First-principles data

r²SCAN run on CaZn4Al2 (I4/mmm) finished: interband ε_2 at 0.5 eV = 81, interband ε_2 at 0.75 eV = 58, interband ε_2 at 1 eV = 56, interband ε_2 at 1.25 eV = 50, interband ε_2 at 1.5 eV = 41, interband ε_2 at 2 eV = 28
r²SCAN run on Fe2IrSi (P4mm) finished: interband ε_2 at 0.5 eV = 26, interband ε_2 at 0.75 eV = 29, interband ε_2 at 1 eV = 23, interband ε_2 at 1.25 eV = 29, interband ε_2 at 1.5 eV = 37, interband ε_2 at 2 eV = 26
r²SCAN run on TaIrSi (Pnma) finished: interband ε_2 at 3 eV = 18, interband ε_2 at 5 eV = 9.6
r²SCAN run on CaRu2Zn3 (P6/mmm) finished: interband ε_2 at 0.5 eV = 78, interband ε_2 at 0.75 eV = 42, interband ε_2 at 1 eV = 36, interband ε_2 at 1.25 eV = 22, interband ε_2 at 1.5 eV = 18, interband ε_2 at 2 eV = 16